First-principles data

Crystal & Space group & Case & Method & Remark & Result \\
\hline
Mn2YB2 & I4/mmm, #139 & (100) slab, 3.4 Å thin film & DFT-r2SCAN & - & DOS within ~0.2 eV of EF 0.539 states/eV per atom; near-EF spin polarization 24.47 %; largest local magnetic moment (spin contribution) 3.522 μB \\
nickel monoselenide & P4_2/mnm, #136 & (101) slab, 9.3 Å thin film & DFT-r2SCAN & - & DOS within ~0.2 eV of EF 0.806 states/eV per atom \\
ordered In0.25Ga0.75 & - & slab cut parallel to the (100) plane, t_film ≈ 8 Å, surface ∥ parent {110}_tet & DFT-PBEsol & - & DOS within ~0.2 eV of EF 0.401 states/eV per atom \\
V2MnRu3 & P4/mmm & (101) surface, 8.5 Å film & DFT-PBEsol & not the ground state & DOS within ~0.2 eV of EF 1.021 states/eV per atom; near-EF spin polarization -10.24 %; largest local magnetic moment (spin contribution) 3.592 μB \\